Computed values

Crystal	Case	Method	Remark	Reaction enthalpy at 298 K [kJ/mol]
gas-phase reaction SiCl(CH3)3 + SiF(OH)(OSiH3)2 → Si(CH3)3(OSiF(OSiH3)2) + HCl	second reactant: a molecular model of a silanol beside a fluoride; surface modeled: silica	PW6B95-D3(BJ)//ωB97X-D3(BJ)	not checked against measurements	-20.8